crystal  space group  system  method  remark  result
HgSnYb  P6₃mc, hexagonal  (11-20)-oriented surface, 9.6 Å thick film  TM  doubtful: the cells may differ in a second way, such as a distortion that only some of them made, so their differences needn't come from the stated change  electron work function 4.1 eV
Bi₄Sc₅Sn  I4/m, tetragonal  As on the Bi site, 1 of 12 replaced  r2SCAN  -  substitutional energy -1.2 eV
rock-salt NbC  Fm-3m  Cr substituting for Nb, 1 in 16  HSE06  doubtful  substitutional energy 2.1 eV
ordered Cd₀.₂₅Zn₀.₇₅Se₀.₇₅Te₀.₂₅  P3m1, trigonal  (11-20)-oriented surface, 6.2 Å thick film  PET-OMat-S (machine-learned potential)  -  surface energy σ 0.2 J/m2